[r2SCAN] Sr3Te4O11 in P-1, no. 2: powder d_eff = 0.00 pm/V, d_max for E(2ω) ∥ E(ω) = 0.00 pm/V
[r2SCAN] chalcopyrite CuAlS2: powder d_eff = 4.61 pm/V, d_max for E(2ω) ∥ E(ω) = 6.29 pm/V, Miller's rule coefficient Δ = 0.037 pm/V
[r2SCAN] La2SeSF2 in P4mm: powder d_eff = 2.19 pm/V, d_max for E(2ω) ∥ E(ω) = 2.56 pm/V, Miller's rule coefficient Δ = 0.024 pm/V
[r2SCAN] Ca4GeS5 in I4, no. 79: powder d_eff = 11.2 pm/V, d_max for E(2ω) ∥ E(ω) = 20.3 pm/V, Miller's rule coefficient Δ = 0.110 pm/V
[r2SCAN] BeSnAsP in I212121, no. 24: powder d_eff = 31.4 pm/V, d_max for E(2ω) ∥ E(ω) = 42.8 pm/V, Miller's rule coefficient Δ = 0.035 pm/V
[r2SCAN] Sr4Al6WO16 in I-43m: powder d_eff = 0.18 pm/V, d_max for E(2ω) ∥ E(ω) = 0.25 pm/V, RI = 1.614, Miller's rule coefficient Δ = 0.044 pm/V
[r2SCAN] Nd(HCO2)3 in R3m, no. 160: powder d_eff = 1.69 pm/V, d_max for E(2ω) ∥ E(ω) = 2.41 pm/V, Miller's rule coefficient Δ = 0.236 pm/V
[r2SCAN] YAlO3 in Pmc21, no. 26: powder d_eff = 0.45 pm/V, d_max for E(2ω) ∥ E(ω) = 0.88 pm/V, Miller's rule coefficient Δ = 0.023 pm/V
[r2SCAN] BaYSi4N7 in P63mc, no. 186: powder d_eff = 3.27 pm/V, d_max for E(2ω) ∥ E(ω) = 6.40 pm/V, Miller's rule coefficient Δ = 0.056 pm/V
[r2SCAN] RbAg3Cd(CN)6 in P312: powder d_eff = 0.10 pm/V, d_max for E(2ω) ∥ E(ω) = 0.14 pm/V, Miller's rule coefficient Δ = 0.017 pm/V
[r2SCAN] ZnBeS2 in Pna21, no. 33: powder d_eff = 3.66 pm/V, d_max for E(2ω) ∥ E(ω) = 7.83 pm/V, Miller's rule coefficient Δ = 0.049 pm/V
[r2SCAN] SmZrF7 in P21, no. 4: powder d_eff = 0.05 pm/V, d_max for E(2ω) ∥ E(ω) = 0.08 pm/V, Miller's rule coefficient Δ = 0.028 pm/V
[r2SCAN] SrAl2Sb2O7 in R32: powder d_eff = 1.73 pm/V, d_max for E(2ω) ∥ E(ω) = 2.51 pm/V, Miller's rule coefficient Δ = 0.142 pm/V
[r2SCAN] TbAl3(BO3)4 in R32, no. 155: powder d_eff = 1.28 pm/V, d_max for E(2ω) ∥ E(ω) = 1.85 pm/V, Miller's rule coefficient Δ = 0.140 pm/V
[r2SCAN] In7GeIrO8 in F-43m, no. 216: powder d_eff = 40.7 pm/V, d_max for E(2ω) ∥ E(ω) = 55.6 pm/V, RI = 2.621, Miller's rule coefficient Δ = 0.201 pm/V
[r2SCAN] GaTaO4 in Pnc2, no. 30: powder d_eff = 1.07 pm/V, d_max for E(2ω) ∥ E(ω) = 2.32 pm/V, Miller's rule coefficient Δ = 0.021 pm/V
[r2SCAN] Ca2Ga2GeO7 in P21, no. 4: powder d_eff = 0.36 pm/V, d_max for E(2ω) ∥ E(ω) = 0.50 pm/V, Miller's rule coefficient Δ = 0.036 pm/V
[r2SCAN] Mo2SeS3 in P3m1, no. 156: powder d_eff = 12.0 pm/V, d_max for E(2ω) ∥ E(ω) = 23.4 pm/V, Miller's rule coefficient Δ = 0.009 pm/V
[r2SCAN] Sr2ZnSnO5 in Cmc21, no. 36: powder d_eff = 0.54 pm/V, d_max for E(2ω) ∥ E(ω) = 0.79 pm/V, Miller's rule coefficient Δ = 0.023 pm/V
[r2SCAN] LaTiTaO6 in C2, no. 5: powder d_eff = 1.45 pm/V, d_max for E(2ω) ∥ E(ω) = 2.40 pm/V, Miller's rule coefficient Δ = 0.031 pm/V
[r2SCAN] BaSr3Bi2O in I4mm: powder d_eff = 15.7 pm/V, d_max for E(2ω) ∥ E(ω) = 17.0 pm/V, Miller's rule coefficient Δ = 0.041 pm/V
[r2SCAN] La4Bi2O9 in P1: powder d_eff = 4.74 pm/V, d_max for E(2ω) ∥ E(ω) = 8.65 pm/V, Miller's rule coefficient Δ = 0.163 pm/V
[r2SCAN] Nb3Sb3O13 in Cm, no. 8: powder d_eff = 6.17 pm/V, d_max for E(2ω) ∥ E(ω) = 8.64 pm/V, Miller's rule coefficient Δ = 0.137 pm/V
[r2SCAN] Sr5W3O14 in Cc, no. 9: powder d_eff = 0.80 pm/V, d_max for E(2ω) ∥ E(ω) = 1.30 pm/V, Miller's rule coefficient Δ = 0.027 pm/V